compound, symmetry, functional, result
K2VNbO6, P4/mmm, PET-OMat-S (machine-learned potential), shear modulus (Hill average) 113.3 GPa; Young's modulus (Hill average) 276.8 GPa; elastic constant C11 349.4 GPa; elastic constant C12 69.43 GPa; elastic constant C13 74.12 GPa; elastic constant C33 357.2 GPa
BaCaTi2O6, P4mm, GGA-PBE, shear modulus (Hill average) 42.79 GPa; Young's modulus (Hill average) 107.0 GPa; elastic constant C11 275.8 GPa; elastic constant C12 62.65 GPa; elastic constant C13 64.15 GPa